First-principles data

## P substituting for Cu at the coincidence interface of Al-terminated θ-CuAl2(001) with Ta-terminated WC-type TaN(0001), most stable site, one solute atom per 1.08 nm², matched at 3:15 surface cells, rotated by 15°, TaN strained by 0.1% and -3.7%
r2SCAN results
remark: an idealized interface, with no sites tried inside the TaN
d_min(P-Cu) at the P solute: 2.26 angstrom
d_min(P-Al) at the P solute: 2.38 angstrom
net Bader charge of the P solute: -2.12 e
P solute Voronoi volume: 15.4 Å³